Within PET-OMat-S (machine-learned potential), NiRu3Co4 (C222) is found to have a min. optical phonon freq. at Γ (imag. as negative) of 107.8 cm-1.
tetragonal KNaAl<sub>2</sub>Si<sub>2</sub> (P4mm) was studied in mBEEF, where its volume per atom equals 23.3 Å³/atom.
Within r²SCAN, alpha-O (C2/m) (at p = 4.5 GPa) is found to have a largest local magnetic moment (spin contribution) of 0.830 Bohr magnetons.
Within PBE0, tetragonal CsRbCa<sub>2</sub>As<sub>2</sub> (P4mm) is found to have a volume per atom of 36.3 Å³/atom.
tetragonal Na<sub>2</sub>AgPO<sub>4</sub> (I-42m) was studied in PET-MAD-S 1.6 (machine-learned potential), where its K<sub>0</sub> equals 69 GPa.
PtZnC4N4 (P42/mcm) was studied in HSE, where its computed E<sub>g</sub> equals 5.51 eV.
Ag3Bi (Pmmn) was studied in GGA-PBEsol, where its volume per atom equals 19.8 Å³/atom.
Within LAK, tetragonal YRu<sub>2</sub>Ge<sub>2</sub> (I4/mmm) is found to have a density of electronic states g(E) within roughly 0.2 eV on either side of the Fermi level of 0.476 states/eV per atom.
Zn3STeSe (Cc) was studied in r²SCAN, where its static relative permittivity equals 9.8.
Hf2MoN (Immm) was studied in SevenNet-l3i5 (machine-learned potential) (remark: without LO-TO splitting), where its ω<sub>max</sub>(Γ) equals 574 cm-1.
cubic Li<sub>6</sub>SbO<sub>5</sub>I (F-43m) (lattice fixed to that of Li<sub>6</sub>PO<sub>5</sub>I) was studied in DD-r²SCANH, where its computed lowest direct bandgap equals 5.566 eV.
Within HSE, cubic LiMoOsAl (F-43m) is found to have a volume per atom of 13.6 Å³/atom.